DFT results

Li2Si2O5 in Ccc2, #37, +3% equibiaxial strain in (001) | PW91 | electron effective mass m* 0.56 m0
SnS2O6 in Pa-3, #205 | optB86b-vdW | electron effective mass m* 0.36 m0
WHfO5 in C2, #5, +2.4% equibiaxial strain in (100) | GGA-PBEsol | electron effective mass m* 1.88 m0
MgPbS2 in R3m, #160 | GGA-PBE | electron effective mass m* 0.53 m0
CdMgTe2 in P3m1, -0.8% biaxial strain in the (0001) plane | GLLB-SC | electron effective mass m* 0.15 m0
Ta2O5 in Pmm2, #25, +1.5% [010] uniaxial strain | optB88-vdW | electron effective mass m* 0.57 m0
InGaZnO4 in R3m, -2% uniaxial strain along [11-20] | GGA-PBEsol | electron effective mass m* 0.19 m0 [lab value: unstrained InGaZnO4 (amorphous): electron mass = 0.34 m_e]
ordered PbS0.2Te0.8 in I4/mmm, #139, +2% equibiaxial strain in (001) | r²SCAN | electron effective mass m* 0.24 m0